## CuInSiS$_{4}$ (No. 82), +1% (001) biaxial strain
GGA-PBEsol results
low-frequency dielectric constant: 10.1

## CsRbThSrS$_{4}$ (No. 10)
GGA-PBEsol results
low-frequency dielectric constant: 11.0

## Mg$_{3}$Zn$_{2}$Se$_{2}$Te$_{3}$ (No. 160), +2% (10$\bar{1}$0) biaxial strain
GGA-PBEsol results
remark: doubtful
low-frequency dielectric constant: 9.8

## NaGeCl3 (R3c), +0.75% biaxial strain in the (0001) plane
GGA-PBEsol results
low-frequency dielectric constant: 7.4

## LaBiO2Te (I4mm)
GGA-PBEsol results
remark: doubtful
low-frequency dielectric constant: 58.2

## Bi$_{3}$O$_{4}$Cl (No. 123)
GGA-PBEsol results
low-frequency dielectric constant: 35.5

## CaSr$_{3}$S$_{4}$ (No. 123), under biaxial strain of +3% in the (100) plane, other dimensions fixed
GGA-PBEsol results
low-frequency dielectric constant: 14.6

## LaYO$_{2}$H$_{2}$ (No. 115), superlattice with 2/2 periodicity
r²SCAN results
low-frequency dielectric constant: 16.5